B2GP-PLYP-D3(BJ)//ωB97X-D3(BJ) gives the gas-phase dissociation GeH3(iPr) → GeH3 + iPr (remark: not checked against measurements) an energy required to break the bond at T = 0 K of 3.03 eV.
RPBE//rev-vdW-DF2 gives the reaction MoH2Cp2* → MoH2(cyclo[CCHCHCHCH])(Cp)* + H* on Mo(110) precovered with 11.4 O per nm² (1.75 nm² surface supercell) (remark: the layer has a lower arrangement that the search missed; the barrier may be far too high, as the path may not begin at the reactant's lowest pose; the layer rearranges into a higher form than its reference, and a lower one may exist; it binds differently on the clean surface) an E_TS(covered) − E_TS(clean), both relative to the gas phase of 2.99 eV.
hybrid DFT (HSE06) gives interstitial hydrogen near the interface between Si3N4 and Si(001) (8.5 Å into the Si from interface 1, bonded to 2 Si at charge +1, bonded to 1 Si at charge -1) (remark: one site in one model; this method missed its lab check) an isotropic Si-29 hyperfine coupling constant of the atom with the largest spin density, charge state 0 of -110.0 MHz.
B3LYP-D4/C-PCM gives the second transition state in the aqueous oxidation of the Si-Si bond of Si(SiH3)2(OH)-SiH3 (a cluster model of silicon) by H2O2 (1 further explicit water, etchant at 1 mol/L, multistep oxidation; at this point: Si-O forms, Si-Si breaks, O-O breaks and 2 H transfers) an interatomic distance r(Si-Si) for the bond to the departing group of 2.414 angstrom and an imaginary frequency magnitude of 312 1/cm.